transition-state theory on HSE06-D3(BJ)//r2SCAN+rVV10 gives the reaction O-WCl5* + NH3 → O-WCl4(NH2)* + HCl (co-reactant's ligand exchange; following O-H* + WCl6 → O-WCl5* + HCl; the grafted W is bonded to one O of the surface) on α-cristobalite SiO2(101) with a single-silanol density of 4.9 nm⁻² (1.63 nm² cell) (remark: r2SCAN+rVV10 missed its lab check on barriers) a log10 of the rate of crossing the barrier in s⁻¹ (from the gas at 1 Torr, per free site, 100 °C) of -4.0, a log10 of the rate of crossing the barrier in s⁻¹ (from the gas at 1 Torr, per free site, 200 °C) of -2.6, a log10 of the rate of crossing the barrier in s⁻¹ (from the gas at 1 Torr, per free site, 300 °C) of -1.6, a log10 of the rate of crossing the barrier in s⁻¹ (from the gas at 1 Torr, per free site, 400 °C) of -0.9, a log10 of the rate constant of crossing the barrier in s⁻¹ (from the adsorbed state, 100 °C) of -2.5 and a log10 of the rate constant of crossing the barrier in s⁻¹ (from the adsorbed state, 200 °C) of 0.7. transition-state theory on HSE06-D3(BJ)//r2SCAN+rVV10 predicts that the etch step (*N)3Si(NH2) + HF(g) → (*N)3SiF + NH3(g) (HF replacing NH2, with a neighbouring group of the surface as the proton's relay) on amorphous Si3N4 with NH2 and NH surface densities of 4.3 and 4.3 nm⁻² (at the Si that starts bonded to N at 1.73, N at 1.73, N at 1.79 and N at 1.79 Å, whose 1.73 Å bond breaks, 1.16 nm² cell) (remark: r2SCAN+rVV10 missed its lab check on barriers; a higher saddle may lie on the way; its edge-sharing tetrahedra may be unusually reactive; one patch of a glass that a learned potential made; one site of one small amorphous model; the surface is metastable, as it has a lower form) has a log10 of the rate of crossing the barrier in s⁻¹ (from the gas at 1 Torr, per free site, 250 °C) of -2.9, a log10 of the rate of crossing the barrier in s⁻¹ (from the gas at 1 Torr, per free site, 600 °C) of -1.2, a log10 of the rate constant of crossing the barrier in s⁻¹ (from the adsorbed state, 25 °C) of -11.6, a log10 of the rate constant of crossing the barrier in s⁻¹ (from the adsorbed state, 250 °C) of -1.6 and a log10 of the rate constant of crossing the barrier in s⁻¹ (from the adsorbed state, 600 °C) of 3.6. transition-state theory on ωB97M-V//r2SCAN+rVV10 gives the reaction H2(g) + C2H5* → H* + C2H6(g) (exchange with a surface group; the molecule's H atom bonds to the surface group's C atom, and the rest of the molecule stays on the surface) at a surface Al atom on otherwise H-covered AlN(0001) (H on three top atoms in four, a neighbouring Al bears H, 1.00 nm² cell) (remark: not checked against measurements; a higher saddle may lie on the way) a log10 of the rate of crossing the barrier in s⁻¹ (from the gas at 1 Torr, per free site, 1100 °C) of 1.4, a log10 of the rate of crossing the barrier in s⁻¹ (from the gas at 1 Torr, per free site, 1350 °C) of 1.9 and a log10 of the rate of crossing the barrier in s⁻¹ (from the gas at 1 Torr, per free site, 1600 °C) of 2.2. transition-state theory on HSE06-D3(BJ)//r2SCAN+rVV10 with a ωB97M-V cluster correction gives the etch step (*C)2(*CH)CH + H2O(g) → (*C)2CH(OH) + *CH2 (H2O breaking the C-C dimer bond) on dimer-reconstructed diamond(100)-(2×1) capped with one H per dimer atom (1.01 nm² cell) (remark: r2SCAN+rVV10 missed its lab check on barriers; the saddle may be that of another motion) a log10 of the rate of crossing the barrier in s⁻¹ (from the gas at 1 Torr, per free site, 25 °C) of -60.2, a log10 of the rate of crossing the barrier in s⁻¹ (from the gas at 1 Torr, per free site, 250 °C) of -32.6, a log10 of the rate of crossing the barrier in s⁻¹ (from the gas at 1 Torr, per free site, 600 °C) of -17.7 and a log10 of the rate constant of crossing the barrier in s⁻¹ (from the adsorbed state, 25 °C) of -53.7. transition-state theory on HSE06-D3(BJ)//r2SCAN+rVV10 with a ωB97M-V cluster correction gives the reaction GeH3(g) + H* → GeH4(g) (abstraction by a radical) at a surface Si atom on Si(111):H (1.15 nm² cell) (remark: r2SCAN+rVV10 missed its lab check on barriers; a barrierless path may exist) a log10 of the rate of crossing the barrier in s⁻¹ (from the gas at 1 Torr, per free site, 400 °C) of 4.1, a log10 of the rate of crossing the barrier in s⁻¹ (from the gas at 1 Torr, per free site, 600 °C) of 4.1, a log10 of the rate of crossing the barrier in s⁻¹ (from the gas at 1 Torr, per free site, 800 °C) of 4.2, a log10 of the rate of crossing the barrier in s⁻¹ (from the gas at 1 Torr, per free site, 1000 °C) of 4.2, a log10 of the rate constant of crossing the barrier in s⁻¹ (from the adsorbed state, 400 °C) of 12.0 and a log10 of the rate constant of crossing the barrier in s⁻¹ (from the adsorbed state, 600 °C) of 12.2. transition-state theory on RPBE//r2SCAN+rVV10 predicts that the reaction GaCl3(g) → GaCl2* + Cl* (dissociative adsorption) at the two atoms of one dimer (bare As and bare As) on clean InAs(001)(2×4)-β2 (the dimer is a top one, 2.96 nm² cell) (remark: r2SCAN+rVV10 missed its lab check on barriers; a lower path may exist) has a log10 of the rate of crossing the barrier in s⁻¹ (from the gas at 1 Torr, per free site, 400 °C) of -5.8, a log10 of the rate of crossing the barrier in s⁻¹ (from the gas at 1 Torr, per free site, 550 °C) of -4.3, a log10 of the rate of crossing the barrier in s⁻¹ (from the gas at 1 Torr, per free site, 700 °C) of -3.3, a log10 of the rate constant of crossing the barrier in s⁻¹ (from the adsorbed state, 400 °C) of 0.7, a log10 of the rate constant of crossing the barrier in s⁻¹ (from the adsorbed state, 550 °C) of 3.0 and a log10 of the rate constant of crossing the barrier in s⁻¹ (from the adsorbed state, 700 °C) of 4.6. transition-state theory on rev-vdW-DF2//r2SCAN+rVV10 gives the etch step (*Ge)2(*GeI)GeI + H2O(g) → (*Ge)2(*GeI)Ge(OH) + HI(g) (H2O replacing I) on Ge(100)-(2×1), with one I on each dimer atom (1.28 nm² cell) (remark: r2SCAN+rVV10 missed its lab check on barriers) a log10 of the rate of crossing the barrier in s⁻¹ (from the gas at 1 Torr, per free site, 25 °C) of -11.2, a log10 of the rate of crossing the barrier in s⁻¹ (from the gas at 1 Torr, per free site, 250 °C) of -5.7, a log10 of the rate of crossing the barrier in s⁻¹ (from the gas at 1 Torr, per free site, 600 °C) of -2.7, a log10 of the rate constant of crossing the barrier in s⁻¹ (from the adsorbed state, 25 °C) of -4.6 and a log10 of the rate constant of crossing the barrier in s⁻¹ (from the adsorbed state, 250 °C) of 2.4. transition-state theory on HSE06-D3(BJ)//r2SCAN+rVV10 predicts that the reaction Ga(CH3)3(g) + H* → Ga(CH3)2* + CH4(g) (exchange with a surface group; the molecule's C atom bonds to the surface group's H atom, and the rest of the molecule stays on the surface) at a surface P atom on H-covered GaP(001)-2×2 (one H on each dimer, 1.18 nm² cell) (remark: not checked against measurements) has a log10 of the rate of crossing the barrier in s⁻¹ (from the gas at 1 Torr, per free site, 400 °C) of 0.3, a log10 of the rate of crossing the barrier in s⁻¹ (from the gas at 1 Torr, per free site, 550 °C) of 0.3, a log10 of the rate of crossing the barrier in s⁻¹ (from the gas at 1 Torr, per free site, 700 °C) of 0.3, a log10 of the rate constant of crossing the barrier in s⁻¹ (from the adsorbed state, 400 °C) of 5.6, a log10 of the rate constant of crossing the barrier in s⁻¹ (from the adsorbed state, 550 °C) of 6.8 and a log10 of the rate constant of crossing the barrier in s⁻¹ (from the adsorbed state, 700 °C) of 7.7. transition-state theory on ωB97M-V//r2SCAN+rVV10 predicts that the ligand transfer F* + GeCl4 → Cl* + GeFCl3, which hands Cl to a top La atom (originally bonded to 9 F) on LaF3(0001) (1.33 nm² cell) (remark: r2SCAN+rVV10 missed its lab check on barriers; other bonds change too; the saddle may be that of another motion) has a log10 of the rate of crossing the barrier in s⁻¹ (from the gas at 1 Torr, per free site, 150 °C) of 0.4, a log10 of the rate of crossing the barrier in s⁻¹ (from the gas at 1 Torr, per free site, 250 °C) of 0.5, a log10 of the rate of crossing the barrier in s⁻¹ (from the gas at 1 Torr, per free site, 350 °C) of 0.6, a log10 of the rate constant of crossing the barrier in s⁻¹ (from the adsorbed state, 150 °C) of 4.3, a log10 of the rate constant of crossing the barrier in s⁻¹ (from the adsorbed state, 250 °C) of 5.8 and a log10 of the rate constant of crossing the barrier in s⁻¹ (from the adsorbed state, 350 °C) of 6.9. transition-state theory on ωB97M-V//r2SCAN+rVV10 gives the ligand transfer F* + HBr → Br* + HF, which hands Br to a top Ga atom (originally bonded to 5 F) on GaF3(01-12) at its fivefold site (2.01 nm² cell) (remark: r2SCAN+rVV10 missed its lab check on barriers; a higher saddle may lie on the way; a lower path may exist; the products lie above the transition state; the saddle covers only a later part of the step) a log10 of the rate of crossing the barrier in s⁻¹ (from the gas at 1 Torr, per free site, 250 °C) of 4.4, a log10 of the rate of crossing the barrier in s⁻¹ (from the gas at 1 Torr, per free site, 350 °C) of 4.1, a log10 of the rate constant of crossing the barrier in s⁻¹ (from the start of the path, 150 °C) of 4.3, a log10 of the rate constant of crossing the barrier in s⁻¹ (from the start of the path, 250 °C) of 6.1 and a log10 of the rate constant of crossing the barrier in s⁻¹ (from the start of the path, 350 °C) of 7.3. transition-state theory on ωB97M-V//r2SCAN+rVV10 predicts that the ligand transfer O* + COCl2 → O-COCl* + Cl*, which hands Cl to a top Ti atom (originally bonded to 5 O) on pristine rutile TiO2(110) (1.15 nm² cell) (remark: not checked against measurements; sensitive to the slab's thickness) has a log10 of the rate of crossing the barrier in s⁻¹ (from the gas at 1 Torr, per free site, 150 °C) of 2.0, a log10 of the rate of crossing the barrier in s⁻¹ (from the gas at 1 Torr, per free site, 250 °C) of 1.7, a log10 of the rate of crossing the barrier in s⁻¹ (from the gas at 1 Torr, per free site, 350 °C) of 1.5, a log10 of the rate constant of crossing the barrier in s⁻¹ (from the adsorbed state, 150 °C) of 3.6, a log10 of the rate constant of crossing the barrier in s⁻¹ (from the adsorbed state, 250 °C) of 5.2 and a log10 of the rate constant of crossing the barrier in s⁻¹ (from the adsorbed state, 350 °C) of 6.3. transition-state theory on HSE06-D3(BJ)//r2SCAN+rVV10 predicts that the ligand transfer Cl* + Zn(CH3)2 → CH3* + ZnCl(CH3), which hands CH3 to a top Hf atom (originally bonded to 4 O and 3 Cl) on Cl-covered monoclinic HfO2(-111), 9.2 Cl atoms/nm² (1.31 nm² cell) (remark: r2SCAN+rVV10 missed its lab check on barriers; includes the strain of a crowded layer; the products lie above the transition state) has a log10 of the rate of crossing the barrier in s⁻¹ (from the gas at 1 Torr, per free site, 150 °C) of -5.4, a log10 of the rate of crossing the barrier in s⁻¹ (from the gas at 1 Torr, per free site, 250 °C) of -4.2, a log10 of the rate of crossing the barrier in s⁻¹ (from the gas at 1 Torr, per free site, 350 °C) of -3.4, a log10 of the rate constant of crossing the barrier in s⁻¹ (from the adsorbed state, 150 °C) of 0.5, a log10 of the rate constant of crossing the barrier in s⁻¹ (from the adsorbed state, 250 °C) of 2.6 and a log10 of the rate constant of crossing the barrier in s⁻¹ (from the adsorbed state, 350 °C) of 4.0. transition-state theory on rev-vdW-DF2//r2SCAN+rVV10 gives the reaction SiHCl3(g) + H* → SiHCl2* + HCl(g) (exchange with a surface group; the molecule's Si atom gives one of its own H atoms to the leaving group, and takes the surface's) at a surface Sn atom next to Ge on Ge(001)-(2×1):H (2.56 nm² cell) (remark: not checked against measurements) a log10 of the rate of crossing the barrier in s⁻¹ (from the gas at 1 Torr, per free site, 300 °C) of -9.0, a log10 of the rate of crossing the barrier in s⁻¹ (from the gas at 1 Torr, per free site, 400 °C) of -7.3, a log10 of the rate of crossing the barrier in s⁻¹ (from the gas at 1 Torr, per free site, 500 °C) of -6.0, a log10 of the rate constant of crossing the barrier in s⁻¹ (from an intermediate, 300 °C) of -0.8, a log10 of the rate constant of crossing the barrier in s⁻¹ (from an intermediate, 400 °C) of 1.2 and a log10 of the rate constant of crossing the barrier in s⁻¹ (from an intermediate, 500 °C) of 2.7. transition-state theory on RPBE//r2SCAN+rVV10 gives the etch step (*Ge)(*Si)(*SiH)GeH + H2O(g) → (*Ge)(*Si)GeH(OH) + *SiH2 (H2O breaking the Ge-Si dimer bond) on H/Si0.5Ge0.5(100)-(2×1) at a coverage of one H on each dimer atom (at the Ge that starts bonded to H at 1.54, Si at 2.40, Si at 2.46 and Ge at 2.44 Å, whose 2.46 Å bond breaks, 1.22 nm² cell) (remark: r2SCAN+rVV10 missed its lab check on barriers; one random arrangement of the alloy) a log10 of the rate of crossing the barrier in s⁻¹ (from the gas at 1 Torr, per free site, 25 °C) of -23.1, a log10 of the rate of crossing the barrier in s⁻¹ (from the gas at 1 Torr, per free site, 250 °C) of -11.9 and a log10 of the rate of crossing the barrier in s⁻¹ (from the gas at 1 Torr, per free site, 600 °C) of -5.8. transition-state theory on rev-vdW-DF2//r2SCAN+rVV10 gives the reaction AsH3(g) + CH3* → AsH2* + CH4(g) (exchange with a surface group; the molecule's H atom bonds to the surface group's C atom, and the rest of the molecule stays on the surface) at a surface Ga atom on otherwise unpassivated GaAs(110) surface (a neighbouring As bears H, 1.35 nm² cell) (remark: not checked against measurements) a log10 of the rate of crossing the barrier in s⁻¹ (from the gas at 1 Torr, per free site, 400 °C) of -2.1, a log10 of the rate of crossing the barrier in s⁻¹ (from the gas at 1 Torr, per free site, 550 °C) of -1.4, a log10 of the rate of crossing the barrier in s⁻¹ (from the gas at 1 Torr, per free site, 700 °C) of -0.8, a log10 of the rate constant of crossing the barrier in s⁻¹ (from the adsorbed state, 400 °C) of 4.5, a log10 of the rate constant of crossing the barrier in s⁻¹ (from the adsorbed state, 550 °C) of 5.8 and a log10 of the rate constant of crossing the barrier in s⁻¹ (from the adsorbed state, 700 °C) of 6.7. transition-state theory on RPBE//r2SCAN+rVV10 predicts that the etch step (*C)3Si• + CH3Cl(g) → (*C)3SiCl + CH3(g) (the dangling bond taking Cl from CH3Cl) on 4H-SiC(0001) slab whose top-layer Si atoms are each capped with a single H (0.98 nm² cell) (remark: r2SCAN+rVV10 missed its lab check on barriers; on the hexagonally stacked one of this polytype's two terraces; semilocal DFT tends to lower or remove radicals' barriers) has a log10 of the rate of crossing the barrier in s⁻¹ (from the gas at 1 Torr, per free site, 25 °C) of -2.4, a log10 of the rate of crossing the barrier in s⁻¹ (from the gas at 1 Torr, per free site, 250 °C) of 0.1 and a log10 of the rate of crossing the barrier in s⁻¹ (from the gas at 1 Torr, per free site, 600 °C) of 1.6.